Hf2Zr2C3 [P-1], B substituting for C (next to 3 Hf and 3 Zr), 1 in 12 by MACE-MPA-0 (machine-learned potential) → substitution energy 1.0 eV
tetragonal RhRuCaC₂ [No. 119], manganese substitutional on ruthenium, 1 out of 5 by DFT-r2SCAN → density of states within about 0.4 eV of the Fermi level 0.357 states/eV per atom
monoclinic Pt₃K₆GeC₁₇N₁₈ [No. 8] by DFT-PBEsol → calculated widest gap near the Fermi level 3.049 eV, calculated gap between filled and empty levels 3.049 eV
CrAl3 [P63/mmc] by WC → calculated band gap 0.0 eV
trigonal ZrHfSSe₃ [No. 164], scandium substitutional on hafnium, 1 out of 8 by DFT (LDA) (remark: doubtful: it includes the strain energy of another functional's geometry) → substitution energy 0.0 eV
trigonal CdAgNaSe₂ [No. 156] by PET-MAD-S 1.6 (machine-learned potential) → bulk modulus 33 GPa
orthorhombic TaZr₃N₂(010) surface [No. 63], 11.0 Å slab by DFT-r2SCAN → work function 3.6 eV
CdLu, film with its surfaces parallel to the (110) planes, thickness of about 13 Å, with substitution of the outermost Cd by Pd by DFT-PBEsol → work function 3.4 eV